Simulation summary

cubic MgAg(110)/GaSe(0001) (P63/mmc) was studied in r²SCAN+rVV10 (remark: this method failed a lab check: work of separation), where its separation work equals 0.36 J m⁻².